hexagonal CaNb4Pd2 in P63/mmc | r2SCAN | ΔE_f: -0.11 eV/atom
monoclinic MnVO3 in Cc | r²SCAN+U | ΔE_f: -2.28 eV/atom
tetragonal MgSnO in I4/mmm | r²SCAN+rVV10 | ΔE_f: -1.75 eV/atom
orthorhombic Ir2PdGe in Pmc21 | r2SCAN | ΔE_f: -0.21 eV/atom